[HSE06] rock-salt MgO, N–Li complex (NO–LiMg), minimum-energy configuration at every charge state (remark: the supercell may bias an open shell's anisotropy; not checked against measurements): defect level E(0/-1) − Ev, hydrostatic strain with ΔV/V₀ = -1.5% = 1.715 eV, defect level E(0/-1) − Ev, hydrostatic strain with ΔV/V₀ = +1.5% = 1.696 eV, charge transition level ε(0/-1) relative to the VBM at -2% biaxial strain in the (001) plane, most favorable defect orientation = 1.678 eV, charge transition level ε(0/-1) relative to the VBM at +2% biaxial strain in the (001) plane, most favorable defect orientation = 1.662 eV, ε(0/-1) − E_VBM for the lowest-energy orientation under [110] uniaxial stress at -1% strain = 1.702 eV, ε(0/-1) − E_VBM for the lowest-energy orientation under [110] uniaxial stress at +1% strain = 1.692 eV
[HSE06] Ge-I, Sb–P complex (SbGe–PGe), minimum-energy configuration at every charge state (remark: the pair may not be bound): defect level E(+2/0) − Ev, hydrostatic strain with ΔV/V₀ = -1.5% = 0.381 eV, defect level E(+2/0) − Ev, hydrostatic strain with ΔV/V₀ = +1.5% = 0.395 eV, charge transition level ε(+2/0) relative to the VBM at -2% biaxial strain in the (001) plane, most favorable defect orientation = 0.267 eV, charge transition level ε(+2/0) relative to the VBM at +2% biaxial strain in the (001) plane, most favorable defect orientation = 0.214 eV, ε(+2/0) − E_VBM for the lowest-energy orientation under [110] uniaxial stress at -1% strain = 0.302 eV, ε(+2/0) − E_VBM for the lowest-energy orientation under [110] uniaxial stress at +1% strain = 0.332 eV
[HSE06] hexagonal La2O3 (space group P-3m1, no. 164), O–Ge complex (O_{i}–Ge_{La}), minimum-energy configuration at every charge state (remark: the pair may not be bound; not checked against measurements): defect level E(+1/-1) − Ev, hydrostatic strain with ΔV/V₀ = -1.5% = 1.729 eV, defect level E(+1/-1) − Ev, hydrostatic strain with ΔV/V₀ = +1.5% = 1.648 eV, thermodynamic transition level ε(+1/-1) relative to the valence band maximum under -2% biaxial strain in the (001) plane = 1.744 eV, thermodynamic transition level ε(+1/-1) relative to the valence band maximum under +2% biaxial strain in the (001) plane = 1.524 eV, ε(+1/-1) − E_VBM for the lowest-energy orientation under [100] uniaxial stress at -1% strain = 1.675 eV, ε(+1/-1) − E_VBM for the lowest-energy orientation under [100] uniaxial stress at +1% strain = 1.697 eV
[HSE06] 4H-SiC (space group P63mc), Al on Si's site next to interstitial C, in its lowest form at each charge (remark: not checked against measurements): defect level E(0/-1) − Ev, hydrostatic strain with ΔV/V₀ = -1.5% = 2.005 eV, defect level E(0/-1) − Ev, hydrostatic strain with ΔV/V₀ = +1.5% = 1.992 eV, thermodynamic transition level ε(0/-1) relative to the valence band maximum under -2% biaxial strain in the (001) plane = 1.844 eV, thermodynamic transition level ε(0/-1) relative to the valence band maximum under +2% biaxial strain in the (001) plane = 1.923 eV, ε(0/-1) − E_VBM for the lowest-energy orientation under [100] uniaxial stress at -1% strain = 1.932 eV, ε(0/-1) − E_VBM for the lowest-energy orientation under [100] uniaxial stress at +1% strain = 1.996 eV
[HSE06] C (space group Fd-3m), Cr on C's site, in its lowest form at each charge: defect level E(0/-1) − Ev, hydrostatic strain with ΔV/V₀ = -1.5% = 4.120 eV, defect level E(0/-1) − Ev, hydrostatic strain with ΔV/V₀ = +1.5% = 4.096 eV, charge transition level ε(0/-1) relative to the VBM at -2% biaxial strain in the (001) plane, most favorable defect orientation = 3.883 eV, charge transition level ε(0/-1) relative to the VBM at +2% biaxial strain in the (001) plane, most favorable defect orientation = 3.753 eV, ε(0/-1) − E_VBM for the lowest-energy orientation under [110] uniaxial stress at -1% strain = 4.038 eV, ε(0/-1) − E_VBM for the lowest-energy orientation under [110] uniaxial stress at +1% strain = 4.025 eV
[HSE06] monoclinic ZrO2 (space group P2_1/c, no. 14), Ti–Si complex (TiZr–SiZr), minimum-energy configuration at every charge state (remark: the supercell may bias an open shell's anisotropy; not checked against measurements): defect level E(0/-1) − Ev, hydrostatic strain with ΔV/V₀ = -1.5% = 3.724 eV, defect level E(0/-1) − Ev, hydrostatic strain with ΔV/V₀ = +1.5% = 3.638 eV, thermodynamic transition level ε(0/-1) relative to the valence band maximum under -2% biaxial strain in the (001) plane = 3.887 eV, thermodynamic transition level ε(0/-1) relative to the valence band maximum under +2% biaxial strain in the (001) plane = 3.541 eV, thermodynamic transition level ε(0/-1) relative to the valence band maximum, uniaxial stress along [100] giving -1% strain = 3.712 eV, thermodynamic transition level ε(0/-1) relative to the valence band maximum, uniaxial stress along [100] giving +1% strain = 3.626 eV
[HSE06] zinc-blende GaP, Si–N complex (SiGa–NP), minimum-energy configuration at every charge state (remark: the pair may not be bound; not checked against measurements): defect level E(+1/0) − Ev, hydrostatic strain with ΔV/V₀ = -1.5% = 1.761 eV, defect level E(+1/0) − Ev, hydrostatic strain with ΔV/V₀ = +1.5% = 1.736 eV, charge transition level ε(+1/0) relative to the VBM at -2% biaxial strain in the (001) plane, most favorable defect orientation = 1.653 eV, charge transition level ε(+1/0) relative to the VBM at +2% biaxial strain in the (001) plane, most favorable defect orientation = 1.569 eV, ε(+1/0) − E_VBM for the lowest-energy orientation under [110] uniaxial stress at -1% strain = 1.694 eV
[HSE06] bixbyite In2O3, vacancy–Mg complex (VIn–MgIn), minimum-energy configuration at every charge state (remark: the supercell may bias an open shell's anisotropy; not checked against measurements): defect level E(0/-1) − Ev, hydrostatic strain with ΔV/V₀ = -1.5% = 1.535 eV, defect level E(0/-1) − Ev, hydrostatic strain with ΔV/V₀ = +1.5% = 1.607 eV, charge transition level ε(0/-1) relative to the VBM at -2% biaxial strain in the (001) plane, most favorable defect orientation = 1.516 eV, charge transition level ε(0/-1) relative to the VBM at +2% biaxial strain in the (001) plane, most favorable defect orientation = 1.557 eV, ε(0/-1) − E_VBM for the lowest-energy orientation under [110] uniaxial stress at -1% strain = 1.509 eV, ε(0/-1) − E_VBM for the lowest-energy orientation under [110] uniaxial stress at +1% strain = 1.577 eV